Q: What does DFT (LDA) give for SrAl2HfO6 (P4/mmm, #123)?
A: The electron effective mass m* is 0.54 m0.

Q: What does DFT (r2SCAN) give for ScCu2InO4 (C2/m, #12)?
A: The electron effective mass m* is 0.52 m0.

Q: What does DFT (r2SCAN) give for ZnO (F-43m, #216)?
A: The electron effective mass m* is 0.18 m0.
Experiment gives ZnO (phase not stated) an electron mass of 0.27 m_e (4 K).

Q: What does DFT-PBE give for Zn3SiO5 (P4/nmm)?
A: The electron effective mass m* is 0.28 m0.

Task: estimate the DFT-PBEsol result for YLuH6O6 (P-6, #174).
Answer: electron effective mass m* 0.51 m0

Task: estimate the DFT-PBEsol result for a free-standing 2D crystal of InTe (under an in-plane biaxial strain of +1%).
Answer: electron effective mass m* 0.14 m0

Q: What does r²SCAN+rVV10 give for Ga3Al2N5 (R3m) (+0.75% biaxial strain in the (0001) plane)?
A: The electron effective mass m* is 0.22 m0.

Task: estimate the DFT-PBEsol result for a free-standing 2D crystal of HSnPO3 (uniaxial ΔL/L_0 = +0.75% along the in-plane direction orthogonal to a shortest lattice vector) (remark: doubtful).
Answer: electron effective mass m* 2.55 m0

Q: What does mBJ give for MnI2 (C2/m, #12) (remark: doubtful)?
A: The electron effective mass m* is 1.56 m0.

Task: estimate the DFT-PBE result for CrF2 (P2_1/c, #14).
Answer: electron effective mass m* 2.53 m0

Task: estimate the DFT (LDA) result for orthorhombic tridymite (SiO2) (C222_1, #20) (uniaxial [010] strain of +2%).
Answer: electron effective mass m* 0.71 m0
As measured, SiO2 (amorphous) has an electron mass of 0.5 m_e (film, tunnelling effective mass, thermally grown thin oxide, Fowler-Nordheim tunnelling).

Task: estimate the DFT (LDA) result for CsCl-type TlI.
Answer: electron effective mass m* 0.25 m0

Q: What does DFT-PBE give for ordered Ga0.5Al0.5N (Pmn2_1, #31) (biaxially strained by +1.6% in the (001) plane, cell otherwise fixed)?
A: The electron effective mass m* is 0.23 m0.

Task: estimate the DFT (r2SCAN) result for HfGeO4 (Pmmm, #47) (at a pressure of 5 GPa).
Answer: electron effective mass m* 0.32 m0

Q: What does DFT (r2SCAN) give for Pb3Ti2SnO9 (P4/mmm, #123) (at a pressure of 6 GPa)?
A: The electron effective mass m* is 0.73 m0.

Q: What does DFT-PBEsol give for In2HfSiO7 (Cm, #8)?
A: The electron effective mass m* is 0.41 m0.

Q: What does DFT (r2SCAN) give for HfZrTi2O8 (Pmmm) (+1% biaxial strain in the (001) plane) (remark: doubtful)?
A: The electron effective mass m* is 1.07 m0.

Task: estimate the GLLB-SC result for Ba2ZrPbO6 (P4/mmm, #123) (+3% axial strain along [001] at fixed cross-section).
Answer: electron effective mass m* 0.24 m0

Task: estimate the DFT-PBEsol result for CsTlAs2F12 (P-1, #2) (-1.2% equibiaxial strain in (001)).
Answer: electron effective mass m* 1.13 m0

Task: estimate the DFT (LDA) result for PbSc2TiO6 (R32, #155) (at a pressure of 6 GPa).
Answer: electron effective mass m* 1.81 m0

Q: What does DFT-PBEsol give for Sn2PO4Cl (Ama2, #40) (+1.6% equibiaxial strain in (001))?
A: The electron effective mass m* is 0.58 m0.

Q: What does DFT-PBEsol give for ordered Hf0.5Ti0.5O2 (Pnc2, #30) (-2.4% equibiaxial strain in (001))?
A: The electron effective mass m* is 2.15 m0.

Task: estimate the DFT (LDA) result for ordered W0.5Mo0.5S1.5Se0.5 (Cm, #8) (+3% equibiaxial strain in (100)) (remark: doubtful: the gap is so narrow that the bands may be inverted).
Answer: electron effective mass m* 0.49 m0

Task: estimate the GLLB-SC result for ordered AlAs0.5Sb0.5 (Pmn2_1, #31).
Answer: electron effective mass m* 0.35 m0

Q: What does DFT-PBEsol give for LaScO3 (R3c, #161) (lattice parameters set to YScO3 values)?
A: The electron effective mass m* is 1.70 m0.

Q: What does DFT (r2SCAN) give for Ag2LiScCl6 (Fm-3m, #225) (at a pressure of 6 GPa)?
A: The electron effective mass m* is 0.36 m0.

Q: What does DFT-PBE give for GaAl2Sb3 (Imm2, #44) (uniaxial [010] strain of -2%)?
A: The electron effective mass m* is 0.14 m0.

Q: What does DFT (LDA) give for ZnInAlO4 (Imma, #74)?
A: The electron effective mass m* is 0.26 m0.

Task: estimate the DFT (r2SCAN) result for AlTaO4 (Cmmm, #65).
Answer: electron effective mass m* 0.89 m0

Task: estimate the PBE+D3(BJ) result for BiSbS3 (Cm, #8).
Answer: electron effective mass m* 0.21 m0

Q: What does LDA+U give for CuMnO2 (P-1, #2)?
A: The electron effective mass m* is 1.02 m0.

Task: estimate the DFT-PBEsol result for YGaAl2N4 (P-42m).
Answer: electron effective mass m* 0.23 m0